Simulation summary

Bi4As2S3 in P-3m1, mobile electrons by HSE06+SOC → (S²σ/τ)_max at T = 300 K subject to abs(S) ≥ 100 μV/K 2.3 ×10¹⁰ W/(m K² s), (S²σ/τ)_max at T = 600 K subject to abs(S) ≥ 100 μV/K 6.0 ×10¹⁰ W/(m K² s)
Bi2OF4 in C2/c, mobile electrons by r2SCAN+SOC → maximum PF/τ at 300 K 8.8 ×10¹⁰ W/(m K² s), maximum PF/τ at 600 K 14 ×10¹⁰ W/(m K² s), maximum PF/τ at 900 K 16 ×10¹⁰ W/(m K² s)
CaBe2P2 in P-3m1, p-type transport by HSE06+SOC → maximum PF/τ at 300 K 6.0 ×10¹⁰ W/(m K² s), maximum PF/τ at 600 K 17 ×10¹⁰ W/(m K² s), maximum PF/τ at 900 K 31 ×10¹⁰ W/(m K² s)
Bi2O2(TeO3) in Aem2, p-type transport by HSE06+SOC → maximum PF/τ at 300 K 5.2 ×10¹⁰ W/(m K² s), maximum PF/τ at 600 K 8.4 ×10¹⁰ W/(m K² s), maximum PF/τ at 900 K 9.4 ×10¹⁰ W/(m K² s)
BiAuSeS in R3m, mobile electrons by r2SCAN+SOC (remark: The undoped crystal's own electrons and holes change the coefficient by 10 μV/K or more up to 10¹⁹ per cm³ at 600 K and up to 10¹⁹ at 900 K, and the second set's often at heavier doping and lower temperature too. Those values hang on the gap, and on giving electrons and holes the same relaxation time. r2SCAN usually makes a gap too narrow. HSE06 gives these bands a gap of 0.71 eV) → maximum PF/τ at 300 K 2.7 ×10¹⁰ W/(m K² s), maximum PF/τ at 600 K 7.5 ×10¹⁰ W/(m K² s), maximum PF/τ at 900 K 13 ×10¹⁰ W/(m K² s)
Bi2WO4(TeO3)2 in C2/c, mobile electrons by r2SCAN+SOC → maximum PF/τ at 300 K 8.5 ×10¹⁰ W/(m K² s), maximum PF/τ at 600 K 12 ×10¹⁰ W/(m K² s), maximum PF/τ at 900 K 12 ×10¹⁰ W/(m K² s)
Zn2InTaN4 in Pmn21, holes by HSE06+SOC → (S²σ/τ)_max at T = 300 K subject to abs(S) ≥ 100 μV/K 4.4 ×10¹⁰ W/(m K² s)
TbPdAs in Pnma, electrons by r2SCAN+SOC (remark: The undoped crystal's own electrons and holes change the coefficient by 10 μV/K or more up to 10¹⁹ per cm³ at 300 K, up to 10²⁰ at 600 K and up to 10²⁰ at 900 K, and the second set's often at heavier doping and lower temperature too. Those values hang on the overlap, and on giving electrons and holes the same relaxation time. r2SCAN can close a real gap. In the DFT code and without spin-orbit coupling, HSE06 gives these bands no gap) → (S²σ/τ)_max at T = 300 K subject to abs(S) ≥ 100 μV/K 14 ×10¹⁰ W/(m K² s)